1. In2S3 [P21/m], (010) surface, 13.6 Å film: HISS calculated minimum direct band gap 2.780 eV [experiment: bulk In2S3 (β, I41/amd): smallest direct gap = 2.03 eV (300 K, optical)]
2. UFe8Al4 [C2/m]: LDA (remark: doubtful) electronic DOS in a window of about ±0.4 eV centered on the Fermi energy 1.219 states/eV per atom, spin polarization near E_F -16.10 %, largest on-site spin moment 1.609 Bohr magnetons
3. MgPd2Ga [Fm-3m], neutral Ga-on-Mg antisite, 32-atom cell: r2SCAN average displacement of first-nearest-neighbor atoms away from the defect site -0.081 angstrom, largest atomic shift in the host crystal 0.081 angstrom
4. MgHgZn2Te4 [P3m1], (11-20) surface, 4.4 Å film: HSE06 calculated bandgap energy 3.1 eV
5. strontium tellurate [#13]: MACE-MPA-0 (machine-learned potential) formation energy from the elements -1.9 eV atom⁻¹
6. Na2MnTiS4 [P2/m], Fe substituting for Mn, 1 in 4: SevenNet-0 (machine-learned potential) ΔE_sub 0.8 eV
7. uranium trisilicide [#221]: r2SCAN electronic DOS in a window of about ±0.4 eV centered on the Fermi energy 0.743 states/eV per atom
8. Co₂Pt₄Ni₃ [#12], (100) surface, thickness t = 12.2 Å: MACE-MPA-0 (machine-learned potential) surface energy 2.1 J m⁻²